According to SOGGA, the (001) surface of V11Ru (Immm) (18.7 Å film) has an E_vac − EF of 4.8 eV.
According to r2SCAN, the (0 0 1) facet of Sn4 Zn1 (Ccce, no. 68) (film thickness 9.8 Å) has an E_vac − EF of 4.3 eV.
According to PBEsol, the (1 1 0) facet of Ba1 Sr1 (Fd-3m, no. 227) (film thickness 10.1 Å) has an E_vac − EF of 2.5 eV.
At the HSE12s level, the (0 1 0) facet of La3 Mn2 N5 (Immm, no. 71) (film thickness 7.5 Å) (remark: not the ground state; doubtful: this k-mesh is coarse for a metal) shows an E_vac − EF of 3.1 eV.
According to SCAN+rVV10, the (1 0 0) facet of Hf1 Si1 Ta1 (P4/nmm, no. 129) (film thickness 9.5 Å) has an E_vac − EF of 4.3 eV.
According to r2SCAN+SOC, the (11-20) facet of Mo4 Nb1 Ta2 Ti1 (R-3m, no. 166) (film thickness 9.0 Å) has an E_vac − EF of 4.6 eV.
According to r2SCAN+rVV10+SOC, the (1 1 0) facet of Hf1 Mo8 Nb2 (C2/m, no. 12) (film thickness 9.3 Å) has an E_vac − EF of 3.8 eV.
At the HSE06 level, the (110) surface of La3InGe (Fmmm) (11.6 Å film) shows an E_vac − EF of 3.0 eV.